{"compound": "PdAgNaH4", "space_group": "I-4m2, No. 119", "method": "DFT (PBE)", "lattice parameter along the a axis [angstrom]": 5.157, "length of lattice vector c [angstrom]": 6.164, "mass density [g/cm3]": 4.889, "avg. NN distance rNN [angstrom]": 1.870}
{"compound": "SnSi5Ge6", "space_group": "C2, No. 5", "system": "+3% [010] uniaxial strain", "method": "DFT (PBE)", "remark": "doubtful: the gap is so narrow that the bands may be inverted", "effective mass of electrons [m₀]": 0.13}